Computed values

r2SCAN predicts that O at the coincidence interface of Ir(111) with cubic (3C) SiC(111) terminated by Si (most stable site, one solute atom per 0.77 nm², matched at 4:3 surface cells, rotated by 30°, SiC strained by 1.9% and 1.9%) (remark: an idealized interface, with no sites tried inside the SiC) has a r_min(O–C) measured from the solute of 1.45 angstrom, a r_min(O–Si) measured from the solute of 1.64 angstrom, a QTAIM charge of the O solute of -1.37 e and an atomic volume of the O solute (Voronoi) of 10.4 Å3.